Simulation summary

Q: What does r2SCAN meta-GGA give for wurtzite AlN with Sc on 25% of the cation sites ((0001) film at +1% biaxial strain, one quasi-random Al36Sc12N48 cell, uniform polarization reversal through the layered hexagonal structure) (remark: the same calculation in r2SCAN+rVV10 missed its lab check; real films switch at far lower fields)?
A: The intrinsic coercive field from the path's steepest slope (forward) is 23.4 MV/cm and the intrinsic coercive field from the path's steepest slope (backward) is 22.8 MV/cm.

Q: What does DFT-LDA give for polar orthorhombic (Pca21) HfO2 with Sc on 6.25% of the cation sites and Ta on 6.25% of the cation sites (stress-free, one quasi-random Hf28Sc2Ta2O64 cell, uniform polarization reversal with oxygen crossing the cation planes, through Pbcm) (remark: the same calculation in r2SCAN+rVV10 missed its lab check; real films switch at far lower fields)?
A: The intrinsic coercive field from the path's steepest slope (forward) is 18.5 MV/cm and the intrinsic coercive field from the path's steepest slope (backward) is 18.4 MV/cm.

Q: What does DFT (PBEsol) give for wurtzite GaN containing 33.3 at.% dysprosium relative to total cations (stress-free, one quasi-random Ga32Dy16N48 cell, uniform polarization reversal through the layered hexagonal structure) (remark: the same calculation in r2SCAN+rVV10 missed its lab check; real films switch at far lower fields)?
A: The intrinsic coercive field from the path's steepest slope (forward) is 21.6 MV/cm and the intrinsic coercive field from the path's steepest slope (backward) is 21.9 MV/cm.

Task: estimate the DFT-LDA result for polar orthorhombic (Pca21) ZrO2 with Ge on 6.25% of the cation sites ((111) film at -2% biaxial strain, one quasi-random Zr30Ge2O64 cell, uniform polarization reversal through the tetragonal structure) (remark: the same calculation in r2SCAN+rVV10 missed its lab check; real films switch at far lower fields).
Answer: intrinsic coercive field from the path's steepest slope (forward) 11.8 MV/cm and intrinsic coercive field from the path's steepest slope (backward) 13.7 MV/cm

Q: What does r2SCAN+rVV10 give for vacancy-compensated Sr-doped Pca2₁ ZrO2, Sr on 3.12% of cation sites and vacancies on 1.56% of O sites ((111) film at +1% biaxial strain, one quasi-random Zr31SrO63 cell, uniform polarization reversal through the tetragonal structure) (remark: this method missed its lab check; real films switch at far lower fields)?
A: The intrinsic coercive field from the path's steepest slope (forward) is 7.7 MV/cm and the intrinsic coercive field from the path's steepest slope (backward) is 4.1 MV/cm.

Task: estimate the DFT-LDA result for Pca2₁ Hf0.5Zr0.5O2 with Gd on 12.5% and Ta on 12.5% of the cation sites (stress-free, one quasi-random Hf12Zr12Gd4Ta4O64 cell, uniform polarization reversal through the tetragonal structure) (remark: the same calculation in r2SCAN+rVV10 missed its lab check; real films switch at far lower fields).
Answer: intrinsic coercive field from the path's steepest slope (forward) 10.1 MV/cm and intrinsic coercive field from the path's steepest slope (backward) 10.6 MV/cm

Task: estimate the r2SCAN+rVV10 result for ZrO2:(Gd,F) in the polar Pca2₁ phase, 3.12% cation-site Gd and 1.56% anion-site F (stress-free, one quasi-random Zr31GdO63F cell, uniform polarization reversal through the tetragonal structure) (remark: this method missed its lab check; real films switch at far lower fields).
Answer: intrinsic coercive field from the path's steepest slope (forward) 10.2 MV/cm and intrinsic coercive field from the path's steepest slope (backward) 10.2 MV/cm

Task: estimate the r2SCAN+rVV10 result for vacancy-compensated Al-doped Pca2₁ HfO2, Al on 6.25% of cation sites and vacancies on 1.56% of O sites ((111) film at -1% biaxial strain, one quasi-random Hf30Al2O63 cell, uniform polarization reversal with oxygen crossing the cation planes, through Pbcm) (remark: this method missed its lab check; real films switch at far lower fields).
Answer: intrinsic coercive field from the path's steepest slope (forward) 19.1 MV/cm and intrinsic coercive field from the path's steepest slope (backward) 16.0 MV/cm

Task: estimate the r2SCAN+rVV10 result for Pca2₁ HfO2 with Al on 12.5% and Nb on 12.5% of the cation sites (stress-free, one quasi-random Hf24Al4Nb4O64 cell, uniform polarization reversal with oxygen crossing the cation planes, through Pbcm) (remark: this method missed its lab check; real films switch at far lower fields).
Answer: intrinsic coercive field from the path's steepest slope (forward) 15.9 MV/cm and intrinsic coercive field from the path's steepest slope (backward) 18.6 MV/cm

Q: What does DFT-LDA give for polar orthorhombic (Pca21) ZrO2 with Te on 12.5% of the cation sites (stress-free, one quasi-random Zr28Te4O64 cell, uniform polarization reversal with oxygen crossing the cation planes, through Pbcm) (remark: the same calculation in r2SCAN+rVV10 missed its lab check; real films switch at far lower fields)?
A: The intrinsic coercive field from the path's steepest slope (forward) is 17.1 MV/cm and the intrinsic coercive field from the path's steepest slope (backward) is 17.1 MV/cm.

Q: What does DFT-LDA give for polar orthorhombic (Pca21) ZrO2 with Ti on 9.38% of the cation sites (stress-free, one quasi-random Zr29Ti3O64 cell, uniform polarization reversal through the tetragonal structure) (remark: the same calculation in r2SCAN+rVV10 missed its lab check; real films switch at far lower fields)?
A: The intrinsic coercive field from the path's steepest slope (forward) is 8.7 MV/cm and the intrinsic coercive field from the path's steepest slope (backward) is 9.9 MV/cm.

Q: What does DFT (PBEsol) give for ZrO2:(Sc,F) in the polar Pca2₁ phase, 3.12% cation-site Sc and 1.56% anion-site F (stress-free, one quasi-random Zr31ScO63F cell, uniform polarization reversal with oxygen crossing the cation planes, through Pbcm) (remark: the same calculation in r2SCAN+rVV10 missed its lab check; real films switch at far lower fields)?
A: The intrinsic coercive field from the path's steepest slope (forward) is 14.1 MV/cm and the intrinsic coercive field from the path's steepest slope (backward) is 14.1 MV/cm.

Q: What does DFT-LDA give for polar orthorhombic (Pca21) Hf0.5Zr0.5O2 with Ge on 6.25% of the cation sites ((001) film at +1% biaxial strain, one quasi-random Hf15Zr15Ge2O64 cell, uniform polarization reversal through the tetragonal structure) (remark: the same calculation in r2SCAN+rVV10 missed its lab check; the tetragonal structure is distorted; real films switch at far lower fields)?
A: The intrinsic coercive field from the path's steepest slope (forward) is 9.5 MV/cm and the intrinsic coercive field from the path's steepest slope (backward) is 9.3 MV/cm.

Q: What does DFT (PBEsol) give for wurtzite AlN containing 16.7 at.% scandium relative to total cations (stress-free, one quasi-random Al40Sc8N48 cell, uniform polarization reversal through the layered hexagonal structure) (remark: the same calculation in r2SCAN+rVV10 missed its lab check; real films switch at far lower fields)?
A: The intrinsic coercive field from the path's steepest slope (forward) is 17.3 MV/cm and the intrinsic coercive field from the path's steepest slope (backward) is 17.4 MV/cm.

Task: estimate the DFT (PBEsol) result for w-ZnO with 50% Mg on the cation sublattice, ordered as complete columns parallel to c (stress-free, Zn24Mg24O48 cell, uniform polarization reversal through the layered hexagonal structure) (remark: the same calculation in r2SCAN+rVV10 missed its lab check; real films switch at far lower fields).
Answer: intrinsic coercive field from the path's steepest slope (forward) 10.8 MV/cm and intrinsic coercive field from the path's steepest slope (backward) 10.8 MV/cm

Q: What does DFT-LDA give for polar orthorhombic (space group No. 29) HfO2 co-substituted with Y (3.12% of cation sites) and Gd (3.12% of cation sites) plus compensating O-site vacancies (1.56% of O sites) (stress-free, one quasi-random Hf30YGdO63 cell, uniform polarization reversal with oxygen crossing the cation planes, through Pbcm) (remark: the same calculation in r2SCAN+rVV10 missed its lab check; real films switch at far lower fields)?
A: The intrinsic coercive field from the path's steepest slope (forward) is 19.0 MV/cm and the intrinsic coercive field from the path's steepest slope (backward) is 18.8 MV/cm.

Q: What does DFT-LDA give for wurtzite AlN with 4.17% Sr and 4.17% Sn on the cation sublattice (stress-free, one quasi-random Al44Sr2Sn2N48 cell, uniform polarization reversal through the layered hexagonal structure) (remark: the same calculation in r2SCAN+rVV10 missed its lab check; real films switch at far lower fields)?
A: The intrinsic coercive field from the path's steepest slope (forward) is 28.7 MV/cm and the intrinsic coercive field from the path's steepest slope (backward) is 29.1 MV/cm.

Q: What does r2SCAN meta-GGA give for polar orthorhombic (Pca21) ZrO2 with Cd on 6.25% of the cation sites and compensating vacancies on 3.12% of the O sites (stress-free, one quasi-random Zr30Cd2O62 cell, uniform polarization reversal through the tetragonal structure) (remark: the same calculation in r2SCAN+rVV10 missed its lab check; real films switch at far lower fields)?
A: The intrinsic coercive field from the path's steepest slope (forward) is 7.9 MV/cm and the intrinsic coercive field from the path's steepest slope (backward) is 3.2 MV/cm.

Task: estimate the r2SCAN+rVV10 result for wurtzite AlN containing 8.33 at.% indium relative to total cations ((0001) film at +3% biaxial strain, one quasi-random Al44In4N48 cell, uniform polarization reversal through the layered hexagonal structure) (remark: this method missed its lab check; real films switch at far lower fields).
Answer: intrinsic coercive field from the path's steepest slope (forward) 26.8 MV/cm and intrinsic coercive field from the path's steepest slope (backward) 26.7 MV/cm

Q: What does DFT (PBEsol) give for polar orthorhombic (Pca21) ZrO2 with La on 6.25% of the cation sites and Ta on 6.25% of the cation sites (stress-free, one quasi-random Zr28La2Ta2O64 cell, uniform polarization reversal with the polar and spacer layers swapping roles) (remark: the same calculation in r2SCAN+rVV10 missed its lab check; real films switch at far lower fields)?
A: The intrinsic coercive field from the path's steepest slope (forward) is 8.0 MV/cm and the intrinsic coercive field from the path's steepest slope (backward) is 9.0 MV/cm.

Task: estimate the r2SCAN+rVV10 result for Pca2₁ Hf0.5Zr0.5O2 with Ga on 6.25% and Ta on 6.25% of the cation sites (stress-free, one quasi-random Hf14Zr14Ga2Ta2O64 cell, uniform polarization reversal with oxygen crossing the cation planes, through Pbcm) (remark: this method missed its lab check; real films switch at far lower fields).
Answer: intrinsic coercive field from the path's steepest slope (forward) 14.2 MV/cm and intrinsic coercive field from the path's steepest slope (backward) 13.4 MV/cm

Task: estimate the r2SCAN meta-GGA result for wurtzite ZnO with uncompensated vacancies on 6.25% of the O sites (stress-free, Zn48O45 cell, uniform polarization reversal through the layered hexagonal structure) (remark: the same calculation in r2SCAN+rVV10 missed its lab check; real films switch at far lower fields).
Answer: intrinsic coercive field from the path's steepest slope (forward) 19.9 MV/cm and intrinsic coercive field from the path's steepest slope (backward) 20.2 MV/cm

Task: estimate the DFT (PBEsol) result for vacancy-compensated Sr-doped Pca2₁ HfO2, Sr on 3.12% of cation sites and vacancies on 1.56% of O sites ((001) film at -3% biaxial strain, one quasi-random Hf31SrO63 cell, uniform polarization reversal through the tetragonal structure) (remark: the same calculation in r2SCAN+rVV10 missed its lab check; real films switch at far lower fields).
Answer: intrinsic coercive field from the path's steepest slope (forward) 17.0 MV/cm and intrinsic coercive field from the path's steepest slope (backward) 8.8 MV/cm

Task: estimate the DFT-LDA result for hexagonal wurtzite ZnO ((0001) film at -2% biaxial strain, uniform polarization reversal through the layered hexagonal structure) (remark: the same calculation in r2SCAN+rVV10 missed its lab check; real films switch at far lower fields).
Answer: intrinsic coercive field from the path's steepest slope (forward) 43.8 MV/cm and intrinsic coercive field from the path's steepest slope (backward) 43.9 MV/cm